At the r2SCAN level, a (0 1 0) slab of MgZnO₂ (space group Cm) (thickness t = 4.9 Å) shows an electron affinity of 3.15 eV.